First-principles data

According to HSE06, SrZnWO5 (space group C2/c) has a formation energy of -2.32 eV per atom.
At the PET-OMat-S (machine-learned potential) level, RhTa (space group Pnma) shows a formation energy of -0.46 eV per atom.
At the PBEsol level, ordered Ge0.5Si0.5S2 (space group I-4) shows a formation energy of -0.51 eV per atom.
According to SCAN, PdIrGe4 (space group P4/mmm) (remark: doubtful: it includes the strain energy of another functional's geometry) has a formation energy of -0.33 eV per atom.